According to LAK on r2SCAN geometries, an In atom (bonded to 5 O at 2.05 to 2.30 Å) in amorphous In-Zn mixed oxide with a molar In-to-Zn ratio of 5:1 (quenched sample no. 6, free of defects) (remark: such values missed their lab check, which had only other elements; a learned potential made the glass) has a ¹¹⁵In quadrupolar coupling constant C_Q of -245 MHz.